Calculated properties

We ran r2SCAN ΔSCF on r2SCAN+rVV10 geometries on a surface Zn atom (bonded to 3 O, and to N of the adsorbate; 0.1 Å above the adsorbate-free surface's top heavy atom) beside the adsorbed product of the step SiH3* → SiH2* + H* (earlier: SiH3(NiPr2) dissociates at its bond to NiPr2) on clean (10-10) surface of wurtzite ZnO (surface coverage 0.75 nm⁻²) (remark: its lab check passed, but had no case like this; the product may have lower forms) and found that its Zn 2p3/2 relative binding energy (substrate line set to zero) is -0.12 eV, its initial-state part of BE(Zn 2p3/2) − BE(substrate Zn 2p3/2) is -0.08 eV and its final-state relaxation term in BE(Zn 2p3/2) − BE(substrate Zn 2p3/2) is -0.04 eV.